First-principles data

Task: estimate the at 1064 nm, r2SCAN carried to HSE06's gap by Miller's rule result for Ge1 O8 Zr3 (No. 121).
Answer: largest d for like polarisations at 1064 nm 3.41 pm/V, powder's d at 1064 nm 2.50 pm/V and phase-matched d²/n³ at 1064 nm 0.47 pm²/V²

Q: What does at 1064 nm, r2SCAN carried to HSE06's gap by Miller's rule give for Hf3ZrO8 (P1)?
A: The largest d for like polarisations at 1064 nm is 5.85 pm/V, the powder's d at 1064 nm is 3.23 pm/V and the phase-matched d²/n³ at 1064 nm is 0.67 pm²/V².